[GGA-PBEsol] Mg₂ZrRh (P4mm, tetragonal), (110)-oriented surface, thickness t = 4.6 Å: E_surf = 1.23 J/m2
[GGA-PBEsol] La₃Co₂Si₂N₃ (I4/mmm, tetragonal), (100)-oriented surface, thickness t = 7.5 Å: E_surf = 1.68 J/m2
[GGA-PBEsol] Co₄NiIn₅ (P4/mmm, tetragonal), (110)-oriented surface, thickness t = 8.7 Å: E_surf = 1.29 J/m2
[SOGGA] Pd₄Ag₅ (I4/mmm, tetragonal), (001)-oriented surface, thickness t = 7.9 Å (remark: doubtful: it includes the strain energy of another functional's geometry): E_surf = 1.59 J/m2
[BEEF-vdW] YAlCO (P63mc), (11-20) surface, 5.1 Å film (remark: doubtful: it includes the strain energy of another functional's geometry): E_surf = 1.83 J/m2
[MACE-MPA-0 (machine-learned potential)] Co₃Al (Fm-3m, cubic), (110)-oriented surface, thickness t = 5.9 Å: E_surf = 2.02 J/m2
[r2SCAN+D3(BJ)-ATM+SOC] In2Al2PSb3 (Cm), (010) surface, 4.4 Å film (remark: doubtful: it includes the strain energy of another functional's geometry): E_surf = 0.56 J/m2
[HSE] YAg₂In (Fm-3m, cubic), (110)-oriented surface, thickness t = 9.7 Å (remark: doubtful: it includes the strain energy of another functional's geometry): E_surf = 1.11 J/m2
[r²SCAN] TiV₅ (C2/m, monoclinic), (110)-oriented surface, thickness t = 7.3 Å: E_surf = 2.56 J/m2
[GGA-PBEsol] NiAuIn₄ (P4/mmm, tetragonal), (101)-oriented surface, thickness t = 7.3 Å: E_surf = 0.82 J/m2
[HSE12s] MgSc₄PdCu₂ (R-3m, rhombohedral), (11-20)-oriented surface, thickness t = 4.7 Å (remark: doubtful: it includes the strain energy of another functional's geometry): E_surf = 1.20 J/m2
[GGA-PBEsol] magnesium bismuthide (Mg₃Bi₂) (R-3c, rhombohedral), (0001)-oriented surface, thickness t = 8.6 Å: E_surf = 0.46 J/m2
[HSE] RaSb₂O₆ (P-31m, trigonal), (11-20)-oriented surface, thickness t = 8.0 Å: E_surf = 1.06 J/m2
[r²SCAN] Mo₃IrPt₂ (P2/m, monoclinic), (001)-oriented surface, thickness t = 13.3 Å: E_surf = 2.47 J/m2
[MACE-MPA-0 (machine-learned potential)] iridium diboride (IrB₂) (Pmmn, orthorhombic), (001)-oriented surface, thickness t = 8.0 Å: E_surf = 2.38 J/m2
[PET-OMat-S (machine-learned potential)] LiCeSn2 (Cmcm), (001) surface, 6.8 Å film: E_surf = 0.50 J/m2
[GGA-PBEsol] Ti2Sn (Cmcm), (001) surface, 8.9 Å film: E_surf = 1.77 J/m2
[HSE] CaV₂Ga₄ (I4/mmm, tetragonal), (101)-oriented surface, thickness t = 4.0 Å (remark: doubtful: it includes the strain energy of another functional's geometry): E_surf = 1.40 J/m2
[r²SCAN] Y₂SbTe (P4/mmm, tetragonal), (110)-oriented surface, thickness t = 9.2 Å: E_surf = 0.51 J/m2
[PET-OMat-S (machine-learned potential)] RbKSe₅ (Cm, monoclinic), (010)-oriented surface, thickness t = 16.8 Å: E_surf = 0.17 J/m2
[r²SCAN] MgCd₂HgTe₄ (R3m, rhombohedral), (11-20)-oriented surface, thickness t = 4.6 Å: E_surf = 0.23 J/m2
[HSE12s] Nb3Rh7 (C2/m), (100) surface, 20.6 Å film (remark: doubtful: it includes the strain energy of another functional's geometry): E_surf = 2.55 J/m2
[N12-SX] BeAg₂SnSe₄ (I-4, tetragonal), (100)-oriented surface, thickness t = 5.9 Å (remark: doubtful: it includes the strain energy of another functional's geometry): E_surf = 0.50 J/m2
[r²SCAN] ordered ZnSe₀.₅Te₀.₅ (Cm, monoclinic), (010)-oriented surface, thickness t = 8.3 Å: E_surf = 0.33 J/m2